{"compound": "ZnGaON", "space_group": "P3m1", "method": "r²SCAN", "largest longitudinal piezoelectric stress constant [C/m2]": 1.10, "maximum d33 over all orientations [pC/N]": 5.2, "maximum piezoelectric voltage constant g33 over all directions [mV m/N]": 55.9, "highest shear piezoelectric constant d of any crystal cut [pC/N]": 7.3, "hydrostatic piezoelectric coefficient dh [pC/N]": 0.5, "highest electromechanical coupling k² of a plate in the thickness-longitudinal mode [%]": 4.4}
{"compound": "zinc chloride ZnCl2", "space_group": "P3121", "method": "PBEsol", "largest longitudinal piezoelectric stress constant [C/m2]": 0.06, "maximum d33 over all orientations [pC/N]": 9.6, "maximum piezoelectric voltage constant g33 over all directions [mV m/N]": 186.5, "highest shear piezoelectric constant d of any crystal cut [pC/N]": 21.2, "hydrostatic piezoelectric coefficient dh [pC/N]": 0.0, "highest electromechanical coupling k² of a plate in the thickness-longitudinal mode [%]": 0.5}
{"compound": "CaCO3", "space_group": "R32", "method": "PBEsol", "largest longitudinal piezoelectric stress constant [C/m2]": 0.46, "maximum d33 over all orientations [pC/N]": 15.1, "maximum piezoelectric voltage constant g33 over all directions [mV m/N]": 159.5, "highest shear piezoelectric constant d of any crystal cut [pC/N]": 42.4, "hydrostatic piezoelectric coefficient dh [pC/N]": 0.0, "highest electromechanical coupling k² of a plate in the thickness-longitudinal mode [%]": 2.0}